Calculated properties

| Formula | Case | Method | Remark | ⁷³Ge NQCC (eQV_zz/h) [MHz] | Spin density integrated over the atom's Voronoi cell [electrons] |
|---|---|---|---|---|---|
| rutile GeO2 | N_O-N_O, charge +1, spin 1/2, about C1 symmetry, nucleus: Ge with 5 O at 1.86 to 1.94 Å and 1 N at 1.96 Å, 2.74 Å from the atom with the most spin | PBEsol on HSE06 geometries | this charge is never the stable one | 28.7 | 0.014 |